Simulation summary

Q: What does SevenNet-l3i5 (machine-learned potential) give for Nb2MoCo9 (R3m)?
A: The ΔHf is -0.2 eV atom⁻¹.

Q: What does PET-MAD-S 1.6 (machine-learned potential) give for orthorhombic ZnYCsTe3 (Cmcm, orthorhombic)?
A: The ΔHf is -1.4 eV atom⁻¹.